Simulation summary

## potassium sodium neptunium oxide KNaNpO3 (space group P2_1/m, #11)
r²SCAN+U results
heat of formation: -2.60 eV per atom

## tantalum palladium nitride Ta3PdN (space group Cmcm, #63)
r²SCAN results
heat of formation: -0.67 eV per atom

## thallium gallium chloride Tl2GaCl3 (space group Immm, #71)
r²SCAN+rVV10 results
heat of formation: -1.01 eV per atom

## Ca2Cu3ZnSn4 intermetallic (space group P-4m2, #115)
r²SCAN results
heat of formation: -0.32 eV per atom

## CsMgMnCl6 (space group C2)
r²SCAN+U+rVV10 results
heat of formation: -1.79 eV per atom

## RhAsSe (space group Pca21)
r²SCAN results
heat of formation: -0.67 eV per atom

## VAl14 intermetallic (space group P4_2/mnm, #136)
r²SCAN results
heat of formation: 0.00 eV per atom

## Fe2Ni8As (space group C2/m)
r²SCAN results
heat of formation: -0.08 eV per atom